Calculated properties

According to r2SCAN+rVV10, the (112) surface of Ag2ZnGeTe4 [I-4] (ending in half a plane of Te over Ag2ZnGe, from the bulk band edges) has an ionization potential of 5.82 eV.

At the r2SCAN with HSE06 band edges level, the Va_O defect in triclinic barium zinc pyrophosphate [P-1] (lattice site 2i, frac. coords [0.07, 0.89, 0.3]) shows a number of unpaired electrons in the +2 charge state of 0.00, a number of unpaired electrons in the 0 charge state of 0.00, a number of unpaired electrons in the -1 charge state of 1 and a number of unpaired electrons in the -2 charge state of 0.00.

According to r2SCAN+rVV10, a tetragonal Cu2MgSnTe4(110) slab [I-4] (outermost layer a half-occupied layer of Te, subsurface Te and CuSn, from the bulk band edges) has an ionization potential of 5.03 eV.

At the r2SCAN meta-GGA level, the (110) surface of BaSnGeO5 [C2/c] (ending in O over Ba) shows a filled surface-state level above E_v of 1.28 eV and a direction-averaged surface stress (tensile positive) of 2.5 N/m.

According to r2SCAN with HSE06 band edges, the Cu_i defect in tetragonal H5PdRb3 [P4/mbm] (under the most favorable growth conditions for the defect) has a defect formation energy with E_F halfway between the VBM and CBM of 0.89 eV.

At the r2SCAN+rVV10 level, the (010) surface of C12H10MgO5S [C2/c] (ending in S over 2 O and, on the other side, ending in 2 H over C2H2) shows an avg. surface energy γ_s of 0.26 J m-2, a filled surface-state level above E_v of 0.45 eV, an unoccupied surface-state depth (E_c − E_ss) of 2.84 eV and an average tensile surface stress (τ_11 + τ_22)/2 of 0.0 N/m.

At the r2SCAN meta-GGA level, a monoclinic Ba2MoO6Sr(31-1) slab [C2/m] (outermost layer O, subsurface O and O) shows a filled surface-state level above E_v of 0.46 eV and a direction-averaged surface stress (tensile positive) of 0.2 N/m.

At the r2SCAN with HSE06 band edges level, the Hf_Na defect in triclinic HfNa2O7Si2 [P-1] (lattice site 2i, frac. coords [0.26, 0.15, 0.51]) (remark: further charges may be stable) shows a trap level E_t − E_v (2−/0) of 5.90 eV and a trap depth E_c − E_t (2−/0) of 0.58 eV.

According to DD-RSH-CAM, the H_i defect in orthorhombic AsInS3 [Cmc21] has a trap level E_t − E_v (−/+) of 1.11 eV and a trap depth E_c − E_t (−/+) of 0.44 eV.

According to r2SCAN with HSE06 band edges, the Li_Be defect in monoclinic BeCuGaSe3 [Cm] (under the most favorable growth conditions for the defect) (remark: further charges may be stable) has an E_f(q = -1, E_F = E_VBM) of 0.66 eV.

At the HSE06 hybrid DFT level, the (N_O + Zn_i) complex in wurtzite zinc oxide shows a trap level E_t − E_v (+/2+) of 0.12 eV and a trap depth E_c − E_t (+/2+) of 2.41 eV.

According to r2SCAN+U+rVV10, a tetragonal Br5CoCs3(101) slab [I4/mcm] (outermost layer a half-occupied layer of Br, subsurface Br and Cs, from the bulk band edges) has an ionization potential of 6.56 eV.

At the r2SCAN with HSE06 band edges level, Fe on Ga's site in Ga2GeSe [I-42d] (remark: further charges may be stable) shows a trap level E_t − E_v (−/0) of 0.72 eV and a trap depth E_c − E_t (−/0) of 0.47 eV.

At the r2SCAN meta-GGA level, an orthorhombic Mo3Sc2Si4(001) slab [Pnma] (outermost layer Sc2Mo2, subsurface Si) shows an electron work function of 3.68 eV.

According to HSE06 hybrid DFT, the (Ge_Si + P_Si) complex in beta-silicon nitride (remark: Ge_Si–P_Si(-5) has rearranged away from the named sites; some electrons of Ge_Si–P_Si(-5) may be the host's own; Ge_Si–P_Si(-5) may not be converged; some electrons of P_Si(-3) may be the host's own) has a pair binding energy (positive = bound) for (Ge_Si–P_Si) (q = -5) formed from Ge_Si (q = -2) + P_Si (q = -3) of -1.57 eV.

According to HSE06 hybrid DFT, Mg on In's site in wurtzite InSb [P63mc] has a trap level E_t − E_v (−/0) of 0.03 eV and a trap depth E_c − E_t (−/0) of 0.34 eV. Experimentally, InSb (F-43m) has a defect level above the valence band of 0.0099 eV (for Mg, acceptor).